AsORuSm in P4/nmm was studied in r2SCAN, where its density of electronic states at ε<sub>F</sub> equals 0.22 per eV per atom.
ZrRuPtIn in I-4m2 was studied in r2SCAN, where its density of electronic states at ε<sub>F</sub> equals 0.25 per eV per atom.
Co<sub>8</sub>V in I4/mmm was studied in r2SCAN, where its density of electronic states at ε<sub>F</sub> equals 0.64 per eV per atom.
Sc3Mg in P63/mmc was studied in r2SCAN, where its density of electronic states at ε<sub>F</sub> equals 1.21 per eV per atom.
Within r2SCAN, Fe<sub>5</sub>MoTa<sub>6</sub> in Cmmm is found to have a density of electronic states at ε<sub>F</sub> of 0.68 per eV per atom.
Within r2SCAN, Ca<sub>2</sub>Ni<sub>5</sub>Zn<sub>5</sub> in Pmmm is found to have a density of electronic states at ε<sub>F</sub> of 0.45 per eV per atom.
Within r2SCAN, Cr3CoB3 in Cmcm is found to have a density of electronic states at ε<sub>F</sub> of 0.50 per eV per atom.
Within r2SCAN, Al<sub>3</sub>Cu<sub>2</sub>Ni in Cmmm is found to have a density of electronic states at ε<sub>F</sub> of 0.15 per eV per atom.
Within r2SCAN, MoNb<sub>4</sub>Ru in P4/mmm is found to have a density of electronic states at ε<sub>F</sub> of 0.48 per eV per atom.
CoHf<sub>2</sub>Ir in P4/mmm was studied in r2SCAN, where its density of electronic states at ε<sub>F</sub> equals 0.48 per eV per atom.
PdV2Se2S4 in C2/m was studied in r2SCAN+rVV10, where its density of electronic states at ε<sub>F</sub> equals 0.20 per eV per atom.
Within r2SCAN, Ir<sub>2</sub>Pt<sub>3</sub>Rh<sub>4</sub> in C2/m is found to have a density of electronic states at ε<sub>F</sub> of 1.32 per eV per atom.
SrYbZn2O2S2 in P3m1 was studied in r2SCAN, where its density of electronic states at ε<sub>F</sub> equals 0.23 per eV per atom.
Within r2SCAN, Al<sub>16</sub>Ir<sub>9</sub>La<sub>2</sub> in Immm is found to have a density of electronic states at ε<sub>F</sub> of 0.30 per eV per atom.
CaAu2Zn2Ga in P-3m1 was studied in r2SCAN, where its density of electronic states at ε<sub>F</sub> equals 0.32 per eV per atom.
KNa11 in P6/mmm was studied in r2SCAN, where its density of electronic states at ε<sub>F</sub> equals 0.46 per eV per atom.